Simulation summary

- Y2Co2RhSi in C2/m, monoclinic: HSE06 computed bandgap 0.00 eV
- SbInO3 in R3c, rhombohedral: r2SCAN (remark: doubtful) computed bandgap 3.44 eV